Crystal, Space group, Case, Theory, Result
MgCaS₂, "P4/mmm, tetragonal", (001)-plane biaxial strain: +3.6%, PET-MAD-S 1.6 (machine-learned potential), E_strained − E_unstrained 22.94 meV atom⁻¹; half-trace of the in-plane stress tensor (compression negative) 4.532 GPa
Al3P2As, C2/m, -, HSE06 hybrid DFT, computed electronic band gap 1.0 eV